{"formula": "bare WC(0001), ending in W", "case": "ordered monolayer of the thiol C10H5F17S (R-SH → RS* + ½ H2, R = 1H,1H,2H,2H-perfluorodecyl), 3.42 molecules per nm², 1 per cell", "xc": "rev-vdW-DF2", "number of gauche dihedrals in the tail chains [per cell]": 1, "average number of bonds to the surface [per molecule]": 3, "mean S_ads–W_surf bond length [angstrom]": 2.50}
{"formula": "clean rhodium (111) surface", "case": "ordered monolayer of the thiol C10H5F17S (R-SH → RS* + ½ H2, R = 1H,1H,2H,2H-perfluorodecyl), 2.68 molecules per square nanometre, with 1 in the computational cell", "xc": "rev-vdW-DF2", "number of gauche dihedrals in the tail chains [per cell]": 0, "average number of bonds to the surface [per molecule]": 3, "mean S_ads–Rh_surf bond length [angstrom]": 2.51}